First-principles data

Q: What does hybrid DFT (HSE06) give for tetragonal Nb₂Mo₃ [No. 123]?
A: The theoretical energy gap is 0.0 eV.